Calculations on the reaction O-H* + Mo(cht)(CO)3 → O-Mo(CO)3(cht·H)* (Mo(cht)(CO)3 = tricarbonyl(cycloheptatriene)molybdenum) at a full inhibitor layer of (dimethylamino)trimethylsilane (bound by SiMe3(NMe2) + H* → SiC3H9* + C2H7N; 2.8 per nm²), less one molecule per cell, on amorphous SiO2 with 4.1 OH per nm² (1.45 nm² cell, gas at 10 Pa) with transition-state theory on ωB97M-V//r2SCAN+rVV10 (remark: not checked against measurements; from a constrained structure, not a true saddle; one patch of a glass that a learned potential made; the product can fall back, so it assumes a further step that takes 1 s; the slab has a lower form; with estimated vibrations) yield a log10 of the net rate per site in s⁻¹ at 150 °C, ignoring competing reactions of -10.1, a log10 of the net rate per site in s⁻¹ at 250 °C, ignoring competing reactions of -10.8 and a log10 of the net rate per site in s⁻¹ at 350 °C, ignoring competing reactions of -11.3.